PBEsol+SOC predicts that HfTi3Zn4 (I4/mmm, no. 139) (remark: doubtful: it includes the strain energy of another functional's geometry) has an enthalpy of mixing ΔH_mix from the P4/mmm end members TiZn and HfZn of 18.13 meV per atom.